First-principles data

We ran r2SCAN on Fe(Sn) in cubic lanthanum stannate in Fd-3m (site fraction 1/8) and found that its energy of substitution is 2.37 eV.

We ran r2SCAN+D3(BJ)+SOC on Sb(Mg) (q = 0) in tetragonal Cu2MgSbS4 in I-42m (32-site supercell, all Δμ = 0 relative to the elemental phases) (remark: doubtful: it includes the strain energy of another functional's geometry) and found that its defect formation energy is 3.77 eV.